Computed values

Compound  Symmetry  Method  Energy of formation [eV/atom]
Pt2SeCl2  Imm2  r2SCAN+rVV10  -0.3
PtI3Cl  Cc  r2SCAN+rVV10  -0.3
Zn2Al2TaN5  P2_1  r²SCAN  -1.1
Ni6Al3Si  R3m  r²SCAN  -0.5
Tl3SbS3  R3m  r2SCAN+rVV10  -0.4
VTc2Ge  Fm-3m  r²SCAN  -0.4
K4S3  R-3m  r2SCAN+rVV10  -1.1
Zn2BeMoN4  Pc  r2SCAN+rVV10  -0.6
LiMo4O8  Pm  r2SCAN+U  -2.0
GaAl2BO6  Pmn2_1  r²SCAN  -2.8
Cs2MnPdF6  Fm-3m  r²SCAN  -2.5
Li5Ni3O8  Cm  r2SCANh  -1.6